DFT results

r²SCAN predicts that La2Pt4B (P2_1/m) has an energy of formation of -1.1 eV/atom.
r²SCAN predicts that TbMo2Al4 (I4/mmm) (remark: 4f moments left out) has a net moment of 0.0 μB/atom.
r²SCAN predicts that interstitial oxygen in Ni4GeSi3 (P2_1/m) has a binding energy of one added O atom of 0.37 eV, a volume that one added O atom takes up of 12.8 Å³ and a change of the cell's net moment with one O atom added of 0.00 μB.
derived from a search for surface states (r2SCAN+rVV10) predicts that Ag2BeSiS4 (I-4) (remark: may differ on a face or cut of like energy; a learned potential puts a cut that couldn't be used 0.10 J/m² lower) has a share of the crystal's semilocal gap that the face keeps of 93 %.
r2SCAN+U predicts that YCu2O4 (C2/c) has a shear modulus of 72 GPa and a Young's modulus of 191 GPa.
r2SCAN+D4 gives the ScGeTe4(021) surface (Cmc2_1) a surface energy of 0.2 J/m2.
r²SCAN predicts that Sc3TlN (Pm-3m) has a bulk modulus of 115 GPa.
r²SCAN gives L21 Ni2NbAl a volume of 13 Å³/atom.
the study of a defect (r2SCAN, against HSE06's band edges) gives interstitial copper in Zr5Ti7O24 (Pc) a defect's formation energy in mid-gap, under the growth that favours it of 1.24 eV and a mid-gap cost of interstitial Cu from its element of 1.24 eV.
G0W0 with spin-orbit coupling predicts that Wadsley–Roth Nb9VO25 has a computed band gap of 3.6 eV.
HSE predicts that a neutral oxygen-site vacancy in Ag2MgGeO4 (Pc) (μ_O at the O-rich limit) has a defect formation energy of 3.1 eV.
r2SCAN+rVV10 gives the Y2ScN3(10-12) surface (P-3m1) an ionization energy of 3.4 eV.
r²SCAN gives Ni7Cu2 (P-31m) a density of 9.28 g/cm³, an energy above competing phases of 39 meV/atom, a cohesive energy of 4.45 eV/atom and a states at Fermi level of 1.10 per eV per atom.
r²SCAN predicts that TaBeB (P-6m2) has a shear modulus of 239 GPa and a Young's modulus of 546 GPa.
derived from HSE06, and from the study of doping limits (r2SCAN+rVV10, against HSE06's band edges) predicts that rocksalt MgSe (Fm-3m) has a span between the two doping limits of 3.13 eV.
r²SCAN predicts that Co7Ga3 (C2/m) (remark: 74% if the elements aren't told apart) has a share of the equilibrium shape on its main form of face of 27 %.
r²SCAN gives Cd4Te3Se (I-42m) an electronic permittivity by r2SCAN of 7.28.
HSE gives natisite-type Na2TiGeO5 a net moment of 0.0 μB/atom.
RPBE gives the In3AlAs4(100) surface (P-43m) (remark: relaxed again to a volume 8% larger than its try's) an adsorption energy of C by RPBE of 4.05 eV.
r²SCAN predicts that a neutral Se vacancy in In3AsSe3 (Pmm2) (Se-rich) has a defect formation energy of 1.4 eV.
r²SCAN gives Ba3PbTa2O9 (P-3m1) a bulk modulus of 105 GPa.
r2SCAN+rVV10 predicts that Na3GdI6 (P2_1/c) has a bulk modulus of 17 GPa.
r²SCAN gives NiRh3Al4 (P4/mmm) a shear modulus of 99 GPa and a Young's modulus of 257 GPa.
r²SCAN gives Ca3Bi2Te6 (R-3m) a density of 5.71 g/cm³, an energy above competing phases of 15 meV/atom and a cohesive energy of 3.38 eV/atom.